Computed values

DFT-r2SCAN run on PdPt9Al6 [Cm], intermediate pair finished: D(E) averaged from about 0.4 eV below to about 0.4 eV above EF = 0.280 states/eV per atom, pair interaction energy (negative = attractive) = 0.001 eV
HISS run on Nb3Te4 [P63/m], Na at the Nb position, substituted fraction x = 1/18 finished: D(E) averaged from about 0.4 eV below to about 0.4 eV above EF = 0.152 states/eV per atom
DFT-r2SCAN run on TaPd3 [P21/m], Ni at the Pd position (site 4 of 4), substituted fraction x = 1/24 finished: D(E) averaged from about 0.4 eV below to about 0.4 eV above EF = 0.411 states/eV per atom
DFT-PBEsol run on BaCa4Pd5 [P4/mmm] finished: D(E) averaged from about 0.4 eV below to about 0.4 eV above EF = 0.371 states/eV per atom
DFT (LDA) run on Y3PbC [Pm-3m], Bi at the Pb position, substituted fraction x = 1/8 finished: D(E) averaged from about 0.4 eV below to about 0.4 eV above EF = 0.472 states/eV per atom
DFT-PBEsol run on Ta8PdIr23 [P4/mmm] finished: D(E) averaged from about 0.4 eV below to about 0.4 eV above EF = 0.392 states/eV per atom
DFT-HSE06 run on RhPtAl2 [Cmmm], neutral Al-on-Pt antisite, 32-atom host supercell finished: D(E) averaged from about 0.4 eV below to about 0.4 eV above EF = 0.231 states/eV per atom
DFT-HSE06 run on Hf3ZnO [Cmcm] finished: D(E) averaged from about 0.4 eV below to about 0.4 eV above EF = 0.409 states/eV per atom
HISS run on CoIrPt4Al8 [C2/m] finished: D(E) averaged from about 0.4 eV below to about 0.4 eV above EF = 0.121 states/eV per atom
DFT-HSE06 run on YCuP [P63/mmc], neutral Cu-on-P antisite, 24-atom cell finished: D(E) averaged from about 0.4 eV below to about 0.4 eV above EF = 0.440 states/eV per atom
DFT-PBEsol run on Ba2MgAg3Zn4 [C222], Ga at the Zn position (site 1 of 3), substituted fraction x = 1/12 finished: D(E) averaged from about 0.4 eV below to about 0.4 eV above EF = 0.577 states/eV per atom
DFT-HSE06 run on TaW3S5Te3 [Pm], P at the S position (site 2 of 5), substituted fraction x = 1/10 finished: D(E) averaged from about 0.4 eV below to about 0.4 eV above EF = 0.282 states/eV per atom
HISS run on Lu6AsS4 [Cmcm] finished: D(E) averaged from about 0.4 eV below to about 0.4 eV above EF = 0.392 states/eV per atom
DFT (LDA) run on Nb2W2SeTe7 [P3m1], Bi substituting for Te (site 6 of 7), 1 in 21 finished: D(E) averaged from about 0.4 eV below to about 0.4 eV above EF = 0.510 states/eV per atom
MS-B86bl run on Zr8CuNiGa2 [P422] finished: D(E) averaged from about 0.4 eV below to about 0.4 eV above EF = 1.224 states/eV per atom
AM05 run on Mn11Si5 [Pm-3m], neutral Si-on-Mn antisite (next to 3 Mn and 5 Si), 32-atom host supercell (remark: doubtful) finished: D(E) averaged from about 0.4 eV below to about 0.4 eV above EF = 0.858 states/eV per atom, spin polarization P close to the Fermi level = 48.97 %, net μ_spin per cell = 6.344 μB, maximum local spin moment = 2.252 μB